DFT results

| Formula | Space group | Functional | DOS within ~0.4 eV of E_F [states/eV per atom] |
|---|---|---|---|
| Ni3Nb | P63/mmc, #194 | GGA-PBEsol | 0.597 |